{"formula": "C10H10AgN2S8", "sg": "P-1", "xc": "TASK", "density of states within about 0.4 eV of the Fermi level [states/eV per atom]": 0.162}
{"formula": "Co2Ni2SnSi", "sg": "Pmc21", "xc": "r2SCAN", "density of states within about 0.4 eV of the Fermi level [states/eV per atom]": 0.516, "spin polarisation near the Fermi level [%]": -26.52, "largest spin moment on one atom [μB]": 1.262}
{"formula": "Zr5TaRu8Ga2", "sg": "P2/m", "xc": "r2SCAN", "density of states within about 0.4 eV of the Fermi level [states/eV per atom]": 0.279}
{"formula": "LaAuZn", "sg": "Pnma", "case": "with the lattice vectors of CaAuZn", "xc": "HSE12s+SOC", "density of states within about 0.4 eV of the Fermi level [states/eV per atom]": 0.516}
{"formula": "Mg2In4AlZnSn4", "sg": "I222", "xc": "r2SCAN+D3(BJ)+SOC", "remark": "doubtful", "density of states within about 0.4 eV of the Fermi level [states/eV per atom]": 0.337}
{"formula": "Ti2SiMoC4", "sg": "P3m1", "xc": "PBEsol", "density of states within about 0.4 eV of the Fermi level [states/eV per atom]": 0.394}
{"formula": "V2RuIrRh8", "sg": "C2/m", "xc": "r2SCAN", "density of states within about 0.4 eV of the Fermi level [states/eV per atom]": 0.886}
{"formula": "Hf4GaO8", "sg": "F-43m", "xc": "BLYP", "density of states within about 0.4 eV of the Fermi level [states/eV per atom]": 0.234}
{"formula": "Ba4ZnAg2Al", "sg": "Cm", "xc": "PBEsol", "density of states within about 0.4 eV of the Fermi level [states/eV per atom]": 0.918, "energy relative to the Pmm2 order with 50% unlike pairs [meV/atom]": 1.626}
{"formula": "Ti3MoCo2Si2Ge", "sg": "Amm2", "xc": "r2SCAN", "density of states within about 0.4 eV of the Fermi level [states/eV per atom]": 0.557, "energy relative to the Pm order [meV/atom]": 48.96}
{"formula": "Sn3Pb2Si", "sg": "P3m1", "case": "with the lattice vectors of Sn3Ge2Si", "xc": "PBEsol", "density of states within about 0.4 eV of the Fermi level [states/eV per atom]": 0.195}
{"formula": "Mo7Co6", "sg": "R-3m", "xc": "MS-PBEl", "density of states within about 0.4 eV of the Fermi level [states/eV per atom]": 0.960}
{"formula": "Cu2CoSiSe4", "sg": "Pmn21", "xc": "PBEsol", "remark": "not the ground state", "density of states within about 0.4 eV of the Fermi level [states/eV per atom]": 0.454, "spin polarisation near the Fermi level [%]": -55.29, "largest spin moment on one atom [μB]": 1.966}
{"formula": "Ga3In2SbN3As3", "sg": "P31m", "xc": "LAK", "density of states within about 0.4 eV of the Fermi level [states/eV per atom]": 0.248}
{"formula": "SrCaMg2Cu4", "sg": "P4/mmm", "xc": "HSE06", "density of states within about 0.4 eV of the Fermi level [states/eV per atom]": 0.343}
{"formula": "TiVSn2S8", "sg": "P-3m1", "case": "-3.6% isotropic strain within the (0001) plane", "xc": "r2SCAN+D3(BJ)", "density of states within about 0.4 eV of the Fermi level [states/eV per atom]": 0.216, "spin polarisation near the Fermi level [%]": 68.72, "largest spin moment on one atom [μB]": 1.241}
{"formula": "TaIrGe", "sg": "P-42m", "xc": "r2SCAN+D3(BJ)", "density of states within about 0.4 eV of the Fermi level [states/eV per atom]": 0.167}
{"formula": "SrLaVO4", "sg": "Cmcm", "xc": "r2SCAN", "density of states within about 0.4 eV of the Fermi level [states/eV per atom]": 0.236, "spin polarisation near the Fermi level [%]": 98.48, "largest spin moment on one atom [μB]": 1.530, "energy relative to the I4mm order [meV/atom]": 4.528}
{"formula": "MnSn2", "sg": "I4/mcm", "xc": "optPBE-vdW", "density of states within about 0.4 eV of the Fermi level [states/eV per atom]": 0.629, "spin polarisation near the Fermi level [%]": -27.68, "largest spin moment on one atom [μB]": 2.137, "experiment": "ordered moment 2.33 μB (tetragonal, for Mn, 4.2 K)"}
{"formula": "CoPtPdCu", "sg": "P4mm", "case": "120-degree spiral spin configuration", "xc": "rev-vdW-DF2", "density of states within about 0.4 eV of the Fermi level [states/eV per atom]": 1.234, "largest spin moment on one atom [μB]": 1.744, "energy relative to the parallel start [meV per Co atom]": 209.4}
{"formula": "Ir6Al5Si", "sg": "Cmmm", "xc": "BLYP", "density of states within about 0.4 eV of the Fermi level [states/eV per atom]": 0.474}
{"formula": "ScMo2AlIn3", "sg": "Cm", "xc": "r2SCAN", "density of states within about 0.4 eV of the Fermi level [states/eV per atom]": 0.525, "energy relative to the Fmm2 order [meV/atom]": 1.536}
{"formula": "MoWPt4Si6", "sg": "Pm", "case": "-1% isotropic strain within the (001) plane", "xc": "OFR2", "density of states within about 0.4 eV of the Fermi level [states/eV per atom]": 0.215}
{"formula": "Ba2FeCu3Ga10", "sg": "Cm", "xc": "r2SCAN", "density of states within about 0.4 eV of the Fermi level [states/eV per atom]": 0.362}